With HSE06, we obtain for SrYF5 (Immm, no. 71) a formation energy of -4.17 eV per atom.

Calculations on Pb2CdSnS4 (Pmm2, no. 25) with LDA (remark: doubtful: it includes the strain energy of another functional's geometry) yield a formation energy of -0.55 eV per atom.

With HSE06, we obtain for Ni7Sn3 (C2/m, no. 12) (remark: doubtful: it includes the strain energy of another functional's geometry) a formation energy of -0.15 eV per atom.

Calculations on MoGa (Pm-3m) with rSCAN (remark: doubtful: it includes the strain energy of another functional's geometry) yield a formation energy of 0.18 eV per atom.